Simulation summary

Mn2RuIr (space group P4/mmm), iridium-193 Mössbauer spectra / r²SCAN / quadrupolar splitting for Ir 1.29 mm/s / electric field gradient (EFG) V_zz at iridium nuclei 8.37 ×10²¹ V/m² / asymmetry parameter of the electric field gradient at Ir 0.00
Rb8AuI4Br3 (space group R-3m), gold-197 Mössbauer spectra / r2SCAN+rVV10 / quadrupolar splitting for Au -0.19 mm/s / electric field gradient (EFG) V_zz at gold nuclei -1.78 ×10²¹ V/m² / asymmetry parameter of the electric field gradient at Au 0.00
AuGe2Te2 (space group C2/c), gold-197 Mössbauer spectra / r2SCAN+rVV10 / quadrupolar splitting for Au -0.99 mm/s / electric field gradient (EFG) V_zz at gold nuclei -8.47 ×10²¹ V/m² / asymmetry parameter of the electric field gradient at Au 0.79
Zr3CoAu (space group C2/m), gold-197 Mössbauer spectra / r²SCAN / quadrupolar splitting for Au 0.54 mm/s / electric field gradient (EFG) V_zz at gold nuclei 4.82 ×10²¹ V/m² / asymmetry parameter of the electric field gradient at Au 0.61
IrIn6Bi2 (space group Amm2), 193Ir Mössbauer spectrum / r2SCAN+rVV10 / quadrupolar splitting for Ir -0.44 mm/s / electric field gradient (EFG) V_zz at iridium nuclei -2.77 ×10²¹ V/m² / asymmetry parameter of the electric field gradient at Ir 0.39
CaAu4Zn2 (space group I4/mmm), gold-197 Mössbauer spectra / r²SCAN / quadrupolar splitting for Au 1.70 mm/s / electric field gradient (EFG) V_zz at gold nuclei 16.0 ×10²¹ V/m² / asymmetry parameter of the electric field gradient at Au 0.19
Cr2RhIr (space group Pmm2), iridium-193 Mössbauer spectra / r²SCAN / quadrupolar splitting for Ir -1.89 mm/s / electric field gradient (EFG) V_zz at iridium nuclei -12.3 ×10²¹ V/m² / asymmetry parameter of the electric field gradient at Ir 0.09
Sr2Cu3AuGe4 (space group P-4m2), gold-197 Mössbauer spectra / r²SCAN / quadrupolar splitting for Au -0.13 mm/s / electric field gradient (EFG) V_zz at gold nuclei -1.21 ×10²¹ V/m² / asymmetry parameter of the electric field gradient at Au 0.00